{"formula": "(101) surface of α-cristobalite SiO2 bearing 2.4 trimethylsiloxy and 2.4 OH groups per square nanometer", "case": "surface Si atom (bonded to O and 2 C, and to O of the adsorbate; 1.4 Å below the adsorbate-free surface's top heavy atom) beside reacted SO2 (turned into CH3O2S (with CH3 from the slab, on Si)), coverage 0.61 per nm²", "xc": "r²SCAN ΔSCF on r²SCAN+rVV10 geometries", "remark": "its lab check passed, but had no case like this; one of several forms of this termination; other products may be lower", "Si 2p3/2 binding energy (referenced to the vacuum level of the adsorbate-free surface, calibrated to one measured line) [eV]": 106.46, "EB(Si 2p3/2) − EB(substrate Si 2p3/2) [eV]": -1.39, "initial-state component of the Si 2p3/2 binding energy shift with respect to the substrate line [eV]": -1.15, "final-state contribution to the Si 2p3/2 core-level shift relative to the substrate peak [eV]": -0.24}
{"formula": "Si-H bond oxidation by H2O2 in aqueous solution (Si cluster model Si(SiH3)3-H)", "case": "6 further explicit waters, etchant at 1 mol/L, one-step oxidation", "xc": "ωB97M-V/C-PCM//B3LYP-D4", "remark": "this method missed its lab check", "ΔG‡(25 °C, largest rise from reactants or any earlier minimum) [kJ mol⁻¹]": 152.0, "log10 of the Eyring rate constant per bond (s⁻¹) at 25 °C and 1 M etchant": -13.8}